We ran LAK on r2SCAN geometries on an H on metal at an O vacancy holding one H (charge -1; with two electrons trapped on metals) in a-InGaZnO4 at a low density of 5.53 g/cm³ (remark: such values missed their lab check, which had only other elements; a learned potential made the glass; some sites may ionize in a larger cell; some sites aren't minima in HSE06; some sites include a lasting rearrangement of the glass; most sites are probably less stable than at charge +1) and found that its ²H nuclear quadrupole coupling constant C_Q (mean absolute value, 24 sites) is 0.068 MHz, its lower end of the range of ²H C_Q magnitudes at 24 sites is 0.024 MHz, its largest ²H NMR quadrupolar coupling magnitude C_Q in a set of 24 sites is 0.093 MHz, its site-to-site variation in the absolute ²H quadrupole coupling constant C_Q (1σ, 24 sites) is 0.016 MHz, its size of the quadrupole coupling C_Q of ²H (mean over the 5 sites where it's bonded to 1 Ga) is 0.076 MHz and its size of the quadrupole coupling C_Q of ²H (mean over the 6 sites where it's bonded to 1 Ga and 1 Zn) is 0.075 MHz.